Calculated properties

| crystal | symmetry | case | method | remark | result |
|---|---|---|---|---|---|
| Nb4Cu intermetallic | Fmmm, no. 69 | - | r2SCAN | - | lowest optical phonon at the zone centre (negative if imaginary) 71.13 cm⁻¹ |
| potassium silver thorium sulfide (K2Ag2ThS4) | C2/m, no. 12 | - | r2SCAN | - | energy of formation -1.39 eV/atom |
| tungsten molybdenum silicide (WMo2Si6) | C222, no. 21 | - | r2SCAN | without LO-TO splitting | top optical phonon 421 cm-1 |
| YMoGe | P4/nmm | - | HSE06 | - | density of states within about 0.2 eV of the Fermi level 0.437 states/eV per atom; spin polarisation near the Fermi level -43.81 %; largest spin moment on one atom 0.197 μB |
| gallium aluminum nitride (GaAl2N3) | I-4m2, no. 119 | uniaxial strain ε = +2.4% along [100] | r2SCAN | - | lattice constant c 13.01 Å; density 4.220 g/cm³; mean distance to the nearest neighbour 1.905 Å; shortest distance from Ga to its first shell of neighbours 1.951 Å; longest distance from Ga to its first shell of neighbours 1.961 Å; mean transverse strain -0.601 % |
| Mg3Y6Al2In intermetallic | Immm, no. 71 | - | PET-OMat-S (machine-learned potential) | - | shear modulus (Hill average) 32.24 GPa; Young's modulus (Hill average) 80.16 GPa; highest zone-centre vibration of the computed cell 244.7 cm⁻¹; energy of mixing from MgY2Al and MgY2In in the Fm-3m structure -0.362 meV/atom; Poisson's ratio (Hill average) 0.243; longitudinal speed of sound in a polycrystal 4.750 km/s |
| Na2Rh intermetallic | Fm-3m, no. 225 | - | PBEsol | - | density of states within about 0.2 eV of the Fermi level 2.079 states/eV per atom; mean Fermi velocity 1.193 10⁵ m/s; spin polarisation near the Fermi level -71.10 %; elastic constant C11 20.74 GPa; elastic constant C12 14.22 GPa; elastic constant C44 -3.56 GPa |
| Hf2SnS4Se2 | Cm, no. 8 | - | r2SCAN+D3(BJ) | - | volume 23.9 Å³/atom |